Simulation summary

HSE06 on r2SCAN geometries gives a Zn atom (bonded to 5 O; to 4 O without the defect; 3.96 Å from the defect) at an O vacancy holding one H (charge -1; as H on metal; the missing O was bonded to 1 Ga and 2 Zn; nearest metals Ga at 1.8 Å, Zn at 2.1 Å, In at 2.5 Å, Zn at 3.0 Å and Zn at 3.4 Å) in amorphous InGaZnO4 (remark: such values missed their lab check; a learned potential made the glass; metals trap two of the electrons, and in HSE06 such forms are almost never as stable as charge +1; includes a lasting rearrangement of the glass; the sign means little, as η is near 1) a ⁶⁷Zn NQCC (C_Q) of -30.6 MHz.